Within transition-state theory on HSE06-D3(BJ)//r²SCAN+rVV10, trichloro(cyclopentadienyl)hafnium adsorbed on a full inhibitor layer of acetic acid (bound by AcOH + OH* → C2H3O2* + H2O; 3.4 per nm²) on OH-terminated amorphous SiO2 (4.1 OH nm⁻²) (1.45 nm² cell) (remark: not checked against measurements; one patch of a glass that a learned potential made; the slab has a lower form; with estimated vibrations) is found to have a Arrhenius activation energy of molecular desorption (250 °C) of 0.94 eV, a log10 of the rate constant of molecular desorption in s⁻¹ (150 °C) of 8.4, a log10 of the rate constant of molecular desorption in s⁻¹ (250 °C) of 10.5 and a log10 of the rate constant of molecular desorption in s⁻¹ (350 °C) of 11.9.